DFT results

In4SeS3 (R3m) was studied in MACE-MPA-0+D3(BJ) (machine-learned potential), where its formation enthalpy equals -0.58 eV atom⁻¹.
Within PBE+D3(BJ), Bi4Se2S3Te (Cm) is found to have a formation enthalpy of -0.37 eV atom⁻¹.
Within LDA, Pb4S3O (Pm) (remark: doubtful: it includes the strain energy of another functional's geometry) is found to have a formation enthalpy of -0.65 eV atom⁻¹.
TiIn (P-6m2) was studied in PBEsol (remark: doubtful: it includes the strain energy of another functional's geometry), where its formation enthalpy equals -0.05 eV atom⁻¹.
Within PBE+D3(BJ), a 2D slab of HfSn2S5Se (Cm) (1 layer) is found to have a formation enthalpy of -0.75 eV atom⁻¹.
As measured, TiS2 (P-3m1) has a formation enthalpy of -407.1 kJ/mol (hexagonal, 298 K). Within LDA, titanium disulphide (TiS2) (P-3m1) (remark: doubtful: it includes the strain energy of another functional's geometry) is found to have a formation enthalpy of -1.48 eV atom⁻¹.
Ba2SrCdFe2O6 (C2/m) was studied in PBE, where its formation enthalpy equals -1.84 eV atom⁻¹.
Within PET-OMat-S (machine-learned potential), FeNi2 (P2/m) is found to have a formation enthalpy of -0.05 eV atom⁻¹.